Crystal  Case  Theory  Remark  Result
amorphous Al2O3 with 7.2 OH per nm²  reaction MoF6 → MoF5* + F* at a full inhibitor layer of ethanol (bound by EtOH + OH* → C2H5O* + H2O; 5.4 per nm²), 1.11 nm² cell, gas at 10 Pa  transition-state theory on r2SCAN+rVV10  not checked against measurements; one patch of a glass that a learned potential made; the slab has a lower form; with estimated vibrations  log10(A / s⁻¹) for the reaction from the adsorbed state at 400 °C 13.2; log10 of the rate constant from the adsorbed state in s⁻¹ at 400 °C 5.8
an isolated pair of neutral Br and Y atoms  lowest electronic state found, relative to the separate atoms  scalar-relativistic r2SCAN  not checked against measurements  V(r = 0.7 Å) 668.4 eV; V(r = 0.8 Å) 415.5 eV; V(r = 0.9 Å) 271.2 eV; V(r = 1 Å) 181.1 eV; V(r = 1.1 Å) 121.8 eV; V(r = 1.2 Å) 82.44 eV
N-adsorbed Cu(110) (θ = 5.6 N/nm², initially adsorbate-free surface)  reaction 1/2 N2(g) → N(surface), periodic surface cell, 0.72 nm² in area  RPBE//r2SCAN+rVV10  r2SCAN+rVV10 missed its lab check; a rebuilt layer, which a real surface needn't reach  mean reaction energy between zero coverage and this coverage 1.00 eV; ΔEr averaged over the coverage interval starting at 2.8 nm⁻² and ending at this coverage 0.67 eV
gas-phase reaction Sr(NMe2)2 → SrH(NMe2) + MeN=CH2  -  ωB97M(2)//PBE0-D3(BJ)  not checked against measurements; the saddle lies below the separated products  HTS − H_reactants at 298 K, single step 93.9 kJ mol⁻¹
the reaction cyclo[CCCH2CHCCHCH2CH]* + O* → cyclo[CCCH2CHCCCH2CH]* + OH* on Ir(111)  -  rev-vdW-DF2  a much lower path may exist  TS C···H distance (bond cleavage) 1.33 Å; transition-state H–O distance for the bond being formed 1.33 Å; ν_imag of the transition state (magnitude, slab frozen) 1459 cm-1; net QTAIM charge on the adsorbate in the transition state -1.09 e; zero-point energy contribution to the forward activation barrier -0.16 eV
Cu3Au-type TiIr3  orientation-averaged, single crystal, diffuse surface scattering (p = 0)  r2SCAN + a Boltzmann size-effect model  not checked against measurements; its bulk resistivity comes from a calculation that missed its lab check  resistivity at 295 K for a film thickness of 5 nm 20.8 μΩ cm; resistivity at 295 K for a film thickness of 10 nm 16.8 μΩ cm; resistivity at 295 K for a film thickness of 20 nm 14.6 μΩ cm; resistivity at 295 K for a film thickness of 50 nm 13.4 μΩ cm
glassy Si4O5N2  reaction Si-O + NH3 → Si-NH2 + H-O of one molecule with one Si-O bond, attack on Si bonded to 3 O and 1 N, cleaving one typical 1.61 Å bond to O that bridges 2 Si at 149°  r2SCAN+rVV10  a learned potential made the glass  computed Γ-point band gap of the cell before the molecule is introduced 4.91 eV; computed cell bandgap at the Γ point with the molecule adjacent, prior to reaction 4.81 eV; computed electronic gap of the cell at k = 0 in the transition state (TS) 4.26 eV; computed Eg(Γ) of the product cell 4.75 eV
Al-terminated θ-CuAl2(001) surface with one Al atom at 2.3 Å depth replaced by B  B displaced from the lattice site after relaxation  rev-vdW-DF2  metastable, as a structure with a displaced host atom lies lower  height of the boron atom over the uppermost atoms of the pristine surface -0.91 Å; B offset from the lattice site 1.43 Å; B–Al nearest-neighbour distance 2.17 Å; B–Cu nearest-neighbour distance 2.20 Å; partial charge on B from Bader analysis -1.87 e; max. host atom displacement 0.40 Å
copper–lanthanum neutral-atom pair in isolation  pair energy minus the sum of the isolated-atom energies, lowest state found  scalar-relativistic LDA  not checked against measurements  V(r = 1.3 Å) 35.05 eV; V(r = 1.4 Å) 21.31 eV; V(r = 1.5 Å) 12.47 eV; V(r = 1.6 Å) 6.795 eV; V(r = 1.8 Å) 0.884 eV; V(r = 2 Å) -1.468 eV
bare (-111) surface of monoclinic ZrO2  surface O atom (bonded to 2 Zr, and to W of the adsorbate; 0.1 Å above the adsorbate-free surface's top heavy atom) beside reacted WF6 (split into F5W (on O and Zr) and F (on Zr)), θ = 0.75 nm⁻²  r2SCAN ΔSCF on r2SCAN+rVV10 geometries  its lab check passed, but had no case like this; other products may be lower  oxygen 1s ionisation energy referred to the adsorbate-free surface's vacuum level after calibration against a single measured line 535.59 eV; O 1s chemical shift referenced to the substrate's own O 1s line 0.44 eV; initial-state contribution to the O 1s core-level shift relative to the substrate peak 0.21 eV; core-hole screening contribution to the O 1s BE shift relative to the substrate signal 0.23 eV
amorphous indium gallium zinc oxide with an atomic ratio of In:Ga:Zn = 2:1:2  In atom (bonded to 5 O; 2.65 Å from the defect) at interstitial H (charge +1; as a hydroxyl; nearest metals In at 2.5 Å, In at 2.7 Å, In at 2.8 Å, Zn at 2.8 Å and In at 2.9 Å)  r2SCAN  such values missed their lab check, which had only other elements; a learned potential made the glass; includes a lasting rearrangement of the glass  ¹¹⁵In nuclear quadrupole coupling constant (C_Q) -238 MHz; EFG tensor asymmetry 0.20
the reaction CHCH2OH* → CCH2OH* + H* on Ru(0001)  -  RPBE//rev-vdW-DF2  not checked against measurements  energy of reaction with all species adsorbed separately -0.48 eV